Simulation summary

Q: What does r²SCAN give for orthorhombic Ti<sub>3</sub>Cu<sub>4</sub>Si<sub>4</sub> [No. 71]?
A: The saturation magnetisation μ_0M_s is 0.10 T and the spin polarization at E<sub>F</sub> is -1 %.

Q: What does r²SCAN give for cubic ScNi<sub>5</sub> [No. 216]?
A: The saturation magnetisation μ_0M_s is 0.36 T and the spin polarization at E<sub>F</sub> is -79 %.